DFT results

the reaction CHNH2* → NH2* + CH* on Mo/N-terminated β-Mo2N(001) was studied in harmonic transition-state theory on rev-vdW-DF2 (remark: this method missed its lab check on barriers), where its log10 of the forward rate constant in s⁻¹ at 200 °C equals 8.9, its log10 of the forward rate constant in s⁻¹ at 300 °C equals 9.7, its log10 of the forward rate constant in s⁻¹ at 400 °C equals 10.3 and its base-10 logarithm of the per-site reverse rate constant in s⁻¹ at 300 °C and unit coverages equals -1.9.
Within harmonic transition-state theory on rev-vdW-DF2, SiCl3OCH(CH3)2* dissociation to SiCl2OCH(CH3)2* and Cl* on C54-phase TiSi2(131) with mixed Si/Ti termination (indexed with a < b < c) (remark: this method missed its lab check on barriers) is found to have a log10 of the forward rate constant in s⁻¹ at 200 °C of 11.6, a log10 of the forward rate constant in s⁻¹ at 300 °C of 11.8, a log10 of the forward rate constant in s⁻¹ at 400 °C of 11.9, a base-10 logarithm of the per-site reverse rate constant in s⁻¹ at 300 °C and unit coverages of -9.8 and a log10 of the probability of reaction per surface impingement from the gas at 300 °C of 0.0.
acetylacetone dissociation (Hacac* → acac* + H*) on Ru(10-11) (Hacac: acetylacetone (enol), acac: acetylacetonate) was studied in harmonic transition-state theory on optB88-vdW//rev-vdW-DF2 (remark: the same calculation in rev-vdW-DF2 missed its lab check on barriers), where its log10 of the forward rate constant in s⁻¹ at 200 °C equals 7.5, its log10 of the forward rate constant in s⁻¹ at 300 °C equals 8.5, its log10 of the forward rate constant in s⁻¹ at 400 °C equals 9.2, its base-10 logarithm of the per-site reverse rate constant in s⁻¹ at 300 °C and unit coverages equals 0.8 and its log10 of the probability of reaction per surface impingement from the gas at 300 °C equals 0.0.
Within harmonic transition-state theory on rev-vdW-DF2, the reaction CNH* → NH* + C* on Al-terminated θ-CuAl2(001) (remark: this method missed its lab check on barriers) is found to have a log10 of the forward rate constant in s⁻¹ at 200 °C of 3.1, a log10 of the forward rate constant in s⁻¹ at 300 °C of 4.9, a log10 of the forward rate constant in s⁻¹ at 400 °C of 6.1 and a base-10 logarithm of the per-site reverse rate constant in s⁻¹ at 300 °C and unit coverages of -6.7.
the reaction Ta(CH3)3Cl2* + AlI2* → Ta(CH3)3Cl* + AlClI2* on Al-terminated Al3Ta(110) was studied in harmonic transition-state theory on RPBE//rev-vdW-DF2 (remark: an adsorbed state has a lower form, perhaps behind a barrier; only an estimate, as no saddle converged), where its log10 of the forward reaction rate per site in s⁻¹ at unit coverages and 200 °C equals 7.8, its log10 of the forward reaction rate per site in s⁻¹ at unit coverages and 300 °C equals 8.7 and its log10 of the forward reaction rate per site in s⁻¹ at unit coverages and 400 °C equals 9.3.
Within harmonic transition-state theory on optB88-vdW//rev-vdW-DF2, the reaction Ir(CH2CHCHCH2)(Cp)* → Ir(CH2CHCCH2)(Cp)* + H* on Ir(111) (remark: the same calculation in rev-vdW-DF2 missed its lab check on barriers) is found to have a log10 of the forward rate constant in s⁻¹ at 200 °C of 11.4, a log10 of the forward rate constant in s⁻¹ at 300 °C of 11.8, a log10 of the forward rate constant in s⁻¹ at 400 °C of 12.1, a base-10 logarithm of the per-site reverse rate constant in s⁻¹ at 300 °C and unit coverages of -15.4 and a log10 of the probability of reaction per surface impingement from the gas at 300 °C of 0.0.
Within harmonic transition-state theory on optB88-vdW//rev-vdW-DF2, the reaction CH3C* → CH2C* + H* on Si-terminated ZrSi2(021) (axes c < a < b) (remark: the same calculation in rev-vdW-DF2 missed its lab check on barriers) is found to have a log10 of the forward rate constant in s⁻¹ at 200 °C of 4.4, a log10 of the forward rate constant in s⁻¹ at 300 °C of 5.7, a log10 of the forward rate constant in s⁻¹ at 400 °C of 6.7 and a base-10 logarithm of the per-site reverse rate constant in s⁻¹ at 300 °C and unit coverages of 7.0.
Within harmonic transition-state theory on rev-vdW-DF2, the reaction Mo((CH3)3CN)* → Mo(CH3C(CH2)(CH3)N)* + H* on Si-terminated Mo3Si(110) (remark: this method missed its lab check on barriers; the barrier may be too low, as DFT didn't follow the whole path) is found to have a log10 of the forward rate constant in s⁻¹ at 200 °C of 5.3, a log10 of the forward rate constant in s⁻¹ at 300 °C of 6.6, a log10 of the forward rate constant in s⁻¹ at 400 °C of 7.6 and a base-10 logarithm of the per-site reverse rate constant in s⁻¹ at 300 °C and unit coverages of 11.4.
the conversion of adsorbed CCHCH2CCCH2CHC and adsorbed oxygen into adsorbed CCHCH2CCCHCHC and adsorbed OH on Rh(211) was studied in harmonic transition-state theory on rev-vdW-DF2 (remark: this method missed its lab check on barriers), where its log10 of the forward reaction rate per site in s⁻¹ at unit coverages and 200 °C equals 4.1, its log10 of the forward reaction rate per site in s⁻¹ at unit coverages and 300 °C equals 5.6, its log10 of the forward reaction rate per site in s⁻¹ at unit coverages and 400 °C equals 6.7 and its base-10 logarithm of the per-site reverse rate constant in s⁻¹ at 300 °C and unit coverages equals 0.0.
the reaction Ti(N(CH3)2)2(Cp)* → Ti(N(CH3)2)(Cp)* + N(CH3)2* on Si-terminated TiSi(210) (axes b < c < a) was studied in harmonic transition-state theory on rev-vdW-DF2 (remark: this method missed its lab check on barriers), where its log10 of the forward rate constant in s⁻¹ at 200 °C equals 10.3, its log10 of the forward rate constant in s⁻¹ at 300 °C equals 10.9, its log10 of the forward rate constant in s⁻¹ at 400 °C equals 11.3 and its base-10 logarithm of the per-site reverse rate constant in s⁻¹ at 300 °C and unit coverages equals 8.3.
Within harmonic transition-state theory on optB88-vdW//rev-vdW-DF2, the reaction CH3CCH* → CH3C* + CH* on Al-terminated Al3Ti(110) (remark: the same calculation in rev-vdW-DF2 missed its lab check on barriers) is found to have a log10 of the forward rate constant in s⁻¹ at 200 °C of 4.0, a log10 of the forward rate constant in s⁻¹ at 300 °C of 5.6, a log10 of the forward rate constant in s⁻¹ at 400 °C of 6.7, a base-10 logarithm of the per-site reverse rate constant in s⁻¹ at 300 °C and unit coverages of 7.1 and a log10 of the probability of reaction per surface impingement from the gas at 300 °C of 0.0.
the reaction CHCHC(CHC)CHCH* → CHCHC(CHC)CHC* + H* on Co(0001) was studied in harmonic transition-state theory on r2SCAN+rVV10//rev-vdW-DF2 (remark: the same calculation in rev-vdW-DF2 missed its lab check on barriers; its magnetic state may differ from rev-vdW-DF2's), where its log10 of the forward rate constant in s⁻¹ at 200 °C equals 7.0, its log10 of the forward rate constant in s⁻¹ at 300 °C equals 8.1, its log10 of the forward rate constant in s⁻¹ at 400 °C equals 8.9 and its base-10 logarithm of the per-site reverse rate constant in s⁻¹ at 300 °C and unit coverages equals 8.4.
Within harmonic transition-state theory on RPBE//rev-vdW-DF2, the surface dissociation step CO2* + * → CO* + O* on Al/Ir-terminated IrAl(110) (remark: the reactant is unbound in this method, so this means little) is found to have a log10 of the forward rate constant in s⁻¹ at 200 °C of 12.1, a log10 of the forward rate constant in s⁻¹ at 300 °C of 12.4 and a log10 of the forward rate constant in s⁻¹ at 400 °C of 12.6.
the reaction cyclo[C(CH2CH3)CH2CH2CHCH]* → EtCpH* + H* on Al-terminated RuAl(100) (EtCpH: 1-ethylcyclopentadiene) was studied in harmonic transition-state theory on r2SCAN+rVV10//rev-vdW-DF2 (remark: the same calculation in rev-vdW-DF2 missed its lab check on barriers), where its log10 of the forward rate constant in s⁻¹ at 200 °C equals 1.0, its log10 of the forward rate constant in s⁻¹ at 300 °C equals 3.1, its log10 of the forward rate constant in s⁻¹ at 400 °C equals 4.5 and its base-10 logarithm of the per-site reverse rate constant in s⁻¹ at 300 °C and unit coverages equals 5.9.
decomposition of adsorbed MoO2(CH3)Cl to adsorbed MoO2Cl and adsorbed CH3 on the Mo(110) surface was studied in harmonic transition-state theory on r2SCAN+rVV10//rev-vdW-DF2 (remark: the same calculation in rev-vdW-DF2 missed its lab check on barriers; the barrier may be too low, as DFT didn't follow the whole path), where its log10 of the forward rate constant in s⁻¹ at 200 °C equals 9.4, its log10 of the forward rate constant in s⁻¹ at 300 °C equals 10.0, its log10 of the forward rate constant in s⁻¹ at 400 °C equals 10.4 and its base-10 logarithm of the per-site reverse rate constant in s⁻¹ at 300 °C and unit coverages equals 6.1.
the surface dissociation step CH3NH2* + * → CH3NH* + H* on Co/Si-terminated CoSi2(110) was studied in harmonic transition-state theory on r2SCAN+rVV10//rev-vdW-DF2 (remark: the same calculation in rev-vdW-DF2 missed its lab check on barriers), where its log10 of the forward rate constant in s⁻¹ at 200 °C equals 5.5, its log10 of the forward rate constant in s⁻¹ at 300 °C equals 6.7, its log10 of the forward rate constant in s⁻¹ at 400 °C equals 7.6, its base-10 logarithm of the per-site reverse rate constant in s⁻¹ at 300 °C and unit coverages equals 1.7 and its log10 of the probability of reaction per surface impingement from the gas at 300 °C equals -0.1.
chlorine transfer from adsorbed SiCl3N(C(CH3)(NCH3))(CH3) to the Co/Si-terminated CoSi(100) surface leaving adsorbed SiCl2N(C(CH3)(NCH3))(CH3) was studied in harmonic transition-state theory on optB88-vdW//rev-vdW-DF2 (remark: the same calculation in rev-vdW-DF2 missed its lab check on barriers; a lower, chelated state may have been missed; DFT didn't follow the whole path), where its log10 of the forward rate constant in s⁻¹ at 200 °C equals 9.5, its log10 of the forward rate constant in s⁻¹ at 300 °C equals 10.0 and its log10 of the forward rate constant in s⁻¹ at 400 °C equals 10.3.
the reaction SiHF3* → SiHF2* + F* on Si-terminated NbSi2(10-12) was studied in harmonic transition-state theory on optB88-vdW//rev-vdW-DF2 (remark: the same calculation in rev-vdW-DF2 missed its lab check on barriers), where its log10 of the forward rate constant in s⁻¹ at 200 °C equals 8.1, its log10 of the forward rate constant in s⁻¹ at 300 °C equals 8.7, its log10 of the forward rate constant in s⁻¹ at 400 °C equals 9.1, its base-10 logarithm of the per-site reverse rate constant in s⁻¹ at 300 °C and unit coverages equals 8.7 and its log10 of the probability of reaction per surface impingement from the gas at 300 °C equals -4.1.
Within harmonic transition-state theory on optB88-vdW//rev-vdW-DF2, the decomposition of adsorbed C2H5 to adsorbed C2H4 and adsorbed H on the silicon-terminated (10-11) face of hexagonal MoSi2 (remark: the same calculation in rev-vdW-DF2 missed its lab check on barriers; the surface itself rearranges) is found to have a log10 of the forward rate constant in s⁻¹ at 200 °C of -1.0, a log10 of the forward rate constant in s⁻¹ at 300 °C of 1.3, a log10 of the forward rate constant in s⁻¹ at 400 °C of 2.9 and a base-10 logarithm of the per-site reverse rate constant in s⁻¹ at 300 °C and unit coverages of 0.6.
the reaction AlH(Cp)* → Al(Cp)* + H* on Al/Sc-terminated Al3Sc(111) was studied in harmonic transition-state theory on optB88-vdW//rev-vdW-DF2 (remark: the same calculation in rev-vdW-DF2 missed its lab check on barriers), where its log10 of the forward rate constant in s⁻¹ at 200 °C equals 11.2, its log10 of the forward rate constant in s⁻¹ at 300 °C equals 11.6, its log10 of the forward rate constant in s⁻¹ at 400 °C equals 11.9 and its base-10 logarithm of the per-site reverse rate constant in s⁻¹ at 300 °C and unit coverages equals 10.5.
acac(ads) → CH3CCHC(CH3)O(ads) + O(ads) on NiAl(110) with mixed Al/Ni termination (acac: acetylacetonate) was studied in harmonic transition-state theory on r2SCAN+rVV10//rev-vdW-DF2 (remark: the same calculation in rev-vdW-DF2 missed its lab check on barriers), where its log10 of the forward rate constant in s⁻¹ at 200 °C equals 6.5, its log10 of the forward rate constant in s⁻¹ at 300 °C equals 7.3, its log10 of the forward rate constant in s⁻¹ at 400 °C equals 7.9 and its base-10 logarithm of the per-site reverse rate constant in s⁻¹ at 300 °C and unit coverages equals 6.9.
Within harmonic transition-state theory on rev-vdW-DF2, the conversion of surface-bound Zn(C2H5) and WCl5 into surface-bound Zn(C2H5)Cl and WCl4 on W(110) (remark: this method missed its lab check on barriers; close to its periodic image, so may depend on the cell's size; only an estimate, as no saddle converged; a reactant or product has no intact minimum) is found to have a log10 of the forward reaction rate per site in s⁻¹ at unit coverages and 200 °C of 4.5, a log10 of the forward reaction rate per site in s⁻¹ at unit coverages and 300 °C of 5.8 and a log10 of the forward reaction rate per site in s⁻¹ at unit coverages and 400 °C of 6.8.
the reaction SiHN(C(CH3)(NCH(CH3)2))(CH(CH3)2)* → iPr-amd* + SiH* on Si-terminated NiSi2(111) (iPr-amd: N,N'-diisopropylacetamidinate) was studied in harmonic transition-state theory on optB88-vdW//rev-vdW-DF2 (remark: the same calculation in rev-vdW-DF2 missed its lab check on barriers; the saddle has no imaginary mode on a rigid slab; the saddle is mainly another motion than the bond's breaking), where its log10 of the forward rate constant in s⁻¹ at 200 °C equals 6.0, its log10 of the forward rate constant in s⁻¹ at 300 °C equals 7.2, its log10 of the forward rate constant in s⁻¹ at 400 °C equals 8.0 and its base-10 logarithm of the per-site reverse rate constant in s⁻¹ at 300 °C and unit coverages equals 5.6.
the step AlH2(ad) + [Co(tmeda)Cl2](ad) → AlH2Cl(ad) + [Co(tmeda)Cl](ad) at the Al/Co-terminated (110) face of CoAl (tmeda: tetramethylethylenediamine) was studied in harmonic transition-state theory on RPBE//rev-vdW-DF2 (remark: may include the slab's own magnetism; only an estimate, as no saddle converged; further bonds break past the saddle), where its log10 of the forward reaction rate per site in s⁻¹ at unit coverages and 200 °C equals 4.8, its log10 of the forward reaction rate per site in s⁻¹ at unit coverages and 300 °C equals 6.2, its log10 of the forward reaction rate per site in s⁻¹ at unit coverages and 400 °C equals 7.2 and its base-10 logarithm of the per-site reverse rate constant in s⁻¹ at 300 °C and unit coverages equals -8.3.